crystal; symmetry; system; theory; electron band mass [m₀]
aluminium selenide; R3; (0001)-plane biaxial strain: +1.5%; DFT-r2SCAN; 0.20